Computed values

formula	space group	system	method	result
Ga2AlAs3	P3m1	+1.2% biaxial strain in the (0001) plane	DFT (PBEsol)	E_strained − E_unstrained 3.258 meV/atom; average in-plane stress (tensile positive) 1.877 GPa
Al2GaP3	P3m1	+1% uniaxial strain along [0001]	GFN1-xTB (tight binding)	E_strained − E_unstrained 0.725 meV/atom; uniaxial tensile stress (negative in compression) 1.120 GPa
AuNb	Pmma	on the lattice of NbPt	DFT (r2SCAN)	near-Fermi-level density of states (DOS, window half-width ≈ 0.2 eV) 0.646 states/eV per atom
ZrTi2Te6	P-31m	-	r2SCAN+D3(BJ)	average volume per atom 28.3 Å³/atom